DFT results

[r²SCAN + spin-orbit coupling] 1T-PtSe2 (P-3m1) (remark: The undoped crystal's own electrons and holes change the coefficient by 10 μV/K or more up to 10²⁰ per cm³ at 300 K, up to 10²⁰ at 600 K and up to 10²¹ at 900 K, and the second set's often at heavier doping and lower temperature too. Those values, of which some even have their sign reversed, hang on the overlap, and on giving electrons and holes the same relaxation time. r2SCAN can close a real gap. HSE06 gives these bands no gap): σ/τ at zero doping and T = 300 K = 14 ×10¹⁸ per Ω m s, σ/τ at zero doping and T = 600 K = 21 ×10¹⁸ per Ω m s, σ/τ at zero doping and T = 900 K = 32 ×10¹⁸ per Ω m s
[r²SCAN + spin-orbit coupling] Sr3TeS2 (P-3m1): intrinsic electrical conductivity in the a direction divided by the relaxation time at 900 K = 0.00024 ×10¹⁸ per Ω m s, intrinsic σ/τ along c at 900 K = 0.00015 ×10¹⁸ per Ω m s